{"compound": "hydroxylated monoclinic HfO2(-111), with 2.3 terminal OH and 2.3 bridging OH per nm²", "system": "C atom (in C9H16HfN2; bonded to H, 2 C and Hf; one of 5 alike) of the adsorbed product of the step O-Hf(C5H5)(NMe2)2* + O → O-Hf(C5H5)(NMe2)(NMeCH2)* + OH (earlier: HfCp(NMe2)3 binds at O-H and loses NMe2 as HNMe2), coverage 0.76 per nm²", "method": "r²SCAN ΔSCF on r²SCAN+rVV10 geometries", "remark": "its lab check passed, but had no case like this; the product may have lower forms", "C 1s core ionization energy (relative to the vacuum level of the surface with no adsorbate, calibrated using one experimental peak) [eV]": 289.61}